{"compound": "interstitial F in loosely packed, low-density amorphous InGaZnO4 (4.75 g/cm³)", "system": "average over sites, Fermi energy at the conduction band bottom, with respect to ½F2", "method": "r2SCAN meta-GGA", "remark": "a learned potential made the glass; not checked against measurements", "formation energy (charge -1) [eV]": -3.40}
{"compound": "Ru(CH3C(CH)CHC(CH2)CH3) adsorbed on Ru(10-15)", "method": "RPBE//rev-vdW-DF2", "remark": "the same calculation in rev-vdW-DF2 missed its lab check", "formation energy (against Ru(s), CH4(g) and H2(g)) [eV]": 6.51}
{"compound": "Rh(111) with adsorbed SiH2Cl", "method": "r2SCAN+rVV10//rev-vdW-DF2", "remark": "the same calculation in rev-vdW-DF2 missed its lab check; some starts fell apart, so it may be short-lived; the slab's lower magnetic state isn't used", "formation energy (against SiH4(g), HCl(g) and H2(g)) [eV]": -2.53}
{"compound": "Al(CH3CH(CH2)CH3)(acac) adsorbed on Al/Ir-terminated IrAl(110)", "system": "acac: acetylacetonate", "method": "rev-vdW-DF2", "remark": "this method missed its lab check", "formation energy (against Al(s), CH4(g), H2O(g) and H2(g)) [eV]": 3.48}
{"compound": "CH3CH2O adsorbed on Ir(111) precovered with 11.6 F per nm²", "system": "1.03 nm² cell", "method": "optB88-vdW//rev-vdW-DF2", "remark": "the same calculation in rev-vdW-DF2 missed its lab check on clean surfaces", "formation energy (against CH4(g), H2O(g) and H2(g)) [eV]": 0.55, "change in adsorption energy from the clean surface (positive if weaker) [eV]": -0.86}
{"compound": "Mo(321) with adsorbed BC", "method": "r2SCAN+rVV10//rev-vdW-DF2", "remark": "the same calculation in rev-vdW-DF2 missed its lab check", "formation energy (against BH3(g), CH4(g) and H2(g)) [eV]": -0.87}
{"compound": "Mo(N(CH3)2)3 adsorbed on Si-terminated tetragonal MoSi2(112) precovered with 15.7 Si per nm²", "system": "1.65 nm² cell", "method": "optB88-vdW//rev-vdW-DF2", "remark": "the same calculation in rev-vdW-DF2 missed its lab check on clean surfaces; the surface itself rearranges; an adsorbed state may be short-lived; the search may have missed a lower arrangement of the layer; the layer is metastable", "formation energy (against Mo(s), CH4(g), NH3(g) and H2(g)) [eV]": 4.13, "change in adsorption energy from the clean surface (positive if weaker) [eV]": 1.36}
{"compound": "Ir(Me-amd)(CO) adsorbed on Si-terminated IrSi(011) (axes b < a < c)", "system": "Me-amd: N,N'-dimethylacetamidinate", "method": "RPBE//rev-vdW-DF2", "remark": "the same calculation in rev-vdW-DF2 missed its lab check", "formation energy (against Ir(s), CH4(g), NH3(g), H2O(g) and H2(g)) [eV]": 6.17}
{"compound": "CH2N on Al-terminated gamma-TiAl(110)", "method": "r2SCAN+rVV10//rev-vdW-DF2", "remark": "the same calculation in rev-vdW-DF2 missed its lab check; the slab's lower magnetic state isn't used", "formation energy (against CH4(g), NH3(g) and H2(g)) [eV]": 0.50}
{"compound": "AlClF on Al/Co-terminated CoAl(110)", "method": "optB88-vdW//rev-vdW-DF2", "remark": "the same calculation in rev-vdW-DF2 missed its lab check", "formation energy (against Al(s), HCl(g), HF(g) and H2(g)) [eV]": -4.21}
{"compound": "single Ru vacancy in amorphous Ru70Ta30", "system": "averaged over the different sites", "method": "RPBE on r2SCAN geometries", "remark": "not checked against measurements; a learned potential made the glass; sites were chosen for an easy hop of the host's atom", "formation energy (against bulk Ru) [eV]": 1.74}
{"compound": "NiF on the Ni/Si-terminated NiSi(010) surface (b < a < c setting)", "method": "r2SCAN+rVV10//rev-vdW-DF2", "remark": "the same calculation in rev-vdW-DF2 missed its lab check", "formation energy (against Ni(s), HF(g) and H2(g)) [eV]": -0.88}
{"compound": "cyclo[CH(SiI)CHCHCHCH] adsorbed on Si-terminated C54-TiSi2(111)", "method": "r2SCAN+rVV10//rev-vdW-DF2", "remark": "the same calculation in rev-vdW-DF2 missed its lab check; some starts fell apart, so it may be short-lived", "formation energy (against HI(g), SiH4(g), CH4(g) and H2(g)) [eV]": 5.17}
{"compound": "O2 interstitial in amorphous In-Zn oxide with a cation ratio of In:Zn = 5:1", "system": "at a site beside a void where it rests at charge 0 as a triplet O2 molecule, with O bonded to In at 2.64 Å, and O bonded to In at 2.47 Å, Fermi level at the conduction band minimum, against O2 gas", "method": "HISS", "remark": "a learned potential made the glass; not checked against measurements, and a related check on crystals missed; without dispersion; one site in one model", "formation energy (charge 0) [eV]": 0.86, "formation energy (charge -1) [eV]": -0.25}
{"compound": "CCC on Al/Ni-terminated NiAl(110)", "method": "RPBE//rev-vdW-DF2", "remark": "the same calculation in rev-vdW-DF2 missed its lab check", "formation energy (against CH4(g) and H2(g)) [eV]": 7.10}
{"compound": "CH2CHCHCCHCH adsorbed on Cu(111)", "method": "r2SCAN+rVV10//rev-vdW-DF2", "remark": "the same calculation in rev-vdW-DF2 missed its lab check", "formation energy (against CH4(g) and H2(g)) [eV]": 7.90}